First-principles data

Calculations on cubic Nb₄Rh₄Sn₃Sb (P4̄3m) (fixed Nb₄Rh₄Bi₃Sb cell) with PBEsol (remark: without LO-TO splitting) yield a highest zone-center phonon frequency of 203 cm-1.
With r²SCAN, we obtain for tetragonal TiAu₂ (I4/mmm) (uniaxial strain ∥ [100]: +0.8%) (remark: without LO-TO splitting) a highest zone-center phonon frequency of 220 cm-1.